DFT results

- Al2SiSe (space group I-42d, tetragonal): PBEsol incompressibility 63 GPa
- ordered In0.75Ga0.25As (space group Amm2, orthorhombic): HSE06 (remark: doubtful: it includes the strain energy of another functional's geometry) ΔE_mix vs. P42/mnm InAs and P42/mnm GaAs 17.14 meV per atom
- Ga2Al3PBi4 (space group R3m): rSCAN electronic DOS in a window of about ±0.2 eV centered on the Fermi energy 0.037 states/eV per atom
- PuCs2Br6 (space group P-3m1, trigonal): TM max. atomic spin moment ms 4.395 Bohr magnetons